First-principles data

GGA-PBEsol predicts that CsNaPb2I6 (P4/mmm) has a volume per atom of 48.5 A^3/atom.
PBE+D3(BJ) predicts that HfSnCl8 (P2) (keeping the HfTiCl8 lattice) has an avg. NN distance r_NN of 2.382 Å and an average Sn-site bond length (6 nearest neighbors) of 2.491 Å.
GGA-PBE predicts that Li2TaNbO6 (R3) has a volume per atom of 10.8 A^3/atom.
GW (G0W0@PBEsol) gives ZnSiN2 (R3m) a calculated band-gap energy of 2.01 eV.
GGA-PBE gives HfZrTiSiO8 (P2) (remark: doubtful) an electron effective mass of 1.09 mₑ.
PET-MAD-S 1.6 (machine-learned potential) gives In3AlP3As (P3m1) a formation enthalpy of -0.43 eV per atom.
GGA-PBE gives CdZnS2 (P-4m2) (external pressure of 3 GPa) a m_h* (harmonic average over directions) of 0.341 mₑ.
GGA-PBEsol gives YAlO3 (R32) (-3% axial strain along [0001] at fixed cross-section) an avg. NN distance r_NN of 1.987 Å, a distance from oxygen to the closest atom in its first coordination shell of 1.951 Å and a maximum distance from O to its first-shell neighbors of 2.117 Å.
PBE+D3(BJ) gives Bi3SbTe6 (Pm) ((001) plane strained biaxially by +3%, remaining dimensions unchanged) a total energy per atom referenced to zero strain of 16.25 meV atom⁻¹ and an avg. in-plane stress (+ = tension) of 2.446 GPa.
GGA-PBEsol gives K4HF3 (P4/mmm) a c13 of 11.69 GPa, a c33 of 58.50 GPa and a c44 of 12.62 GPa.
GGA-PBE gives Ga2Al3Sb5 (Cm) ((001) in-plane biaxial strain of -3%) a calculated band-gap energy of 0.56 eV.
HSE06@PBE predicts that BiSbTe3 (Cc) (external pressure of 1 GPa) has a calculated minimum direct band gap of 0.838 eV.